DFT results

Mn₂Fe₃Ni₇ (space group Fmmm), -1% biaxial strain in the (001) plane | MACE-MPA-0 (machine-learned potential) | E_strain 2.808 meV atom⁻¹ | mean biaxial stress (tension positive) -3.977 GPa
monoclinic sodium hydroxide, -3% uniaxial strain along [100], other dimensions held | PET-OMat-S (machine-learned potential) | E_strain 2.813 meV atom⁻¹ | longitudinal stress in uniaxial tension (+) or compression (−) -2.776 GPa
Cu₂AlGaO₄ (space group P-3m1), -2% biaxial strain in the (0001) plane | MACE-MPA-0 (machine-learned potential) | E_strain 7.712 meV atom⁻¹ | mean biaxial stress (tension positive) -6.018 GPa
Ti₃VC₂N₂ (space group R-3m), -0.8% uniaxial strain along [0001] | PET-OMAD-S (machine-learned potential) | E_strain 0.705 meV atom⁻¹ | longitudinal stress in uniaxial tension (+) or compression (−) -2.979 GPa
CaF2 (space group Fm-3m), -3% biaxial strain in the (001) plane | PET-OMat-S (machine-learned potential) | E_strain 14.35 meV atom⁻¹ | mean biaxial stress (tension positive) -5.666 GPa
Cs2SnBr2I4 (space group Imm2), -0.8% uniaxial strain along [001] | PBE | E_strain 0.102 meV atom⁻¹ | longitudinal stress in uniaxial tension (+) or compression (−) -0.081 GPa
BaSrZr2O6 (space group P4/mmm), -0.75% biaxial strain in the (001) plane | PET-MAD-S 1.6 (machine-learned potential) | E_strain 1.880 meV atom⁻¹ | mean biaxial stress (tension positive) -2.821 GPa
B31 nickel monosilicide, +1% uniaxial strain along [010] | GFN1-xTB (tight binding) (remark: doubtful: it relaxed to a cell whose proportions differ from the given one's by over 8%) | E_strain 0.309 meV atom⁻¹ | longitudinal stress in uniaxial tension (+) or compression (−) 0.447 GPa
SnSi₅C₄Ge₂ (space group Cm), +2.25% biaxial strain in the (010) plane, other dimensions held | SevenNet-l3i5 (machine-learned potential) | E_strain 12.40 meV atom⁻¹ | mean biaxial stress (tension positive) 5.874 GPa
Fe₃RhN (space group Pm-3m), +1.6% biaxial strain in the (111) plane | PBE (remark: doubtful) | E_strain 4.344 meV atom⁻¹ | mean biaxial stress (tension positive) 3.548 GPa
LaBiAl2O6 (space group R32), -1% biaxial strain in the (0001) plane | r²SCAN+D3(BJ)-ATM | E_strain 3.197 meV atom⁻¹ | mean biaxial stress (tension positive) -4.836 GPa
titania(B) (space group C2/m), +1.2% uniaxial strain along [001] | GFN1-xTB (tight binding) | E_strain 0.902 meV atom⁻¹ | longitudinal stress in uniaxial tension (+) or compression (−) 2.216 GPa
Al₄Te₂SeS (space group P3m1), +1.6% biaxial strain in the (0001) plane | PBE+D3(BJ) | E_strain 3.923 meV atom⁻¹ | mean biaxial stress (tension positive) 1.474 GPa
TiSi₂O₆ (space group C222), -1.6% uniaxial strain along [010] | LDA | E_strain 0.949 meV atom⁻¹ | longitudinal stress in uniaxial tension (+) or compression (−) -1.207 GPa
RuPt₂Ni (space group P4/mmm), -3.6% uniaxial strain along [110] | PET-OMAD-S (machine-learned potential) | E_strain 24.93 meV atom⁻¹ | longitudinal stress in uniaxial tension (+) or compression (−) -17.78 GPa
zinc-blende CdTe (space group F-43m), +1.6% uniaxial strain along [001], other dimensions held | r²SCAN | E_strain 1.443 meV atom⁻¹ | longitudinal stress in uniaxial tension (+) or compression (−) 0.812 GPa
La₂YLuO₆ (space group P3m1), -3% biaxial strain in the (0001) plane, other dimensions held | SevenNet-l3i5 (machine-learned potential) | E_strain 30.40 meV atom⁻¹ | mean biaxial stress (tension positive) -11.63 GPa
SbVC₂, two-dimensional crystal, +2.4% biaxial strain in its plane | optB88-vdW | E_strain 18.06 meV atom⁻¹ | avg. in-plane σ_2D (tension > 0) 4.797 N/m
Ge₂BiSbTe₅ (space group Cm), +3% biaxial strain in the (010) plane, other dimensions held | PBE | E_strain 8.355 meV atom⁻¹ | mean biaxial stress (tension positive) 1.174 GPa
FeCo2Ni (space group C2/m), +3% uniaxial strain along [010], other dimensions held | EAM (force field) | E_strain 7.848 meV atom⁻¹ | longitudinal stress in uniaxial tension (+) or compression (−) 7.034 GPa
KBe2BO3F2 (space group R-3c), +2.4% uniaxial strain along [0001], other dimensions held | PBEsol | E_strain 0.333 meV atom⁻¹ | longitudinal stress in uniaxial tension (+) or compression (−) 0.695 GPa
Sc₃BSn (space group Pm-3m), +2% uniaxial strain along [111] | PET-OMat-S (machine-learned potential) | E_strain 3.658 meV atom⁻¹ | longitudinal stress in uniaxial tension (+) or compression (−) 2.888 GPa
51R-silicon carbide (space group R3m), +4.5% biaxial strain in the (0001) plane | PET-OMat-S (machine-learned potential) | E_strain 67.15 meV atom⁻¹ | mean biaxial stress (tension positive) 20.69 GPa
Sn₃GeTe₄ (space group R3m), +2.4% biaxial strain in the (10-10) plane, other dimensions held | PBEsol | E_strain 9.082 meV atom⁻¹ | mean biaxial stress (tension positive) 2.005 GPa
InAl₂Sb₃ (space group P3m1), +0.5% uniaxial strain along [1-100] | PET-OMAD-S (machine-learned potential) | E_strain 0.188 meV atom⁻¹ | longitudinal stress in uniaxial tension (+) or compression (−) 0.358 GPa
magnesium metasilicate (MgSiO₃) (space group Cm), +1.5% biaxial strain in the (100) plane, other dimensions held | PBEsol | E_strain 4.376 meV atom⁻¹ | mean biaxial stress (tension positive) 4.994 GPa
Cr₂WMoN₄ (space group Pmm2), +1.5% biaxial strain in the (001) plane | SevenNet-0 (machine-learned potential) | E_strain 8.229 meV atom⁻¹ | mean biaxial stress (tension positive) 9.143 GPa
HfSSe, two-dimensional crystal, -0.5% biaxial strain in its plane | PBEsol | E_strain 0.655 meV atom⁻¹ | avg. in-plane σ_2D (tension > 0) -0.482 N/m
Al₃PAs₂ (space group P3m1), +2.4% biaxial strain in the (0001) plane | PET-OMAD-S (machine-learned potential) | E_strain 11.97 meV atom⁻¹ | mean biaxial stress (tension positive) 3.527 GPa
Li₄Cl₃Br (space group C2/m), +2.4% biaxial strain in the (010) plane, other dimensions held | PET-OMat-S+D3(BJ) (machine-learned potential) | E_strain 4.884 meV atom⁻¹ | mean biaxial stress (tension positive) 1.840 GPa
In₆TeSe₂S₃ (space group Cm), -3.6% uniaxial strain along [100] | LDA (remark: doubtful: it includes the strain energy of another functional's geometry) | E_strain 1.474 meV atom⁻¹
Si₅Ge₃ (space group P-43m), -2% biaxial strain in the (110) plane | Tersoff (force field) | E_strain 10.64 meV atom⁻¹ | mean biaxial stress (tension positive) -4.152 GPa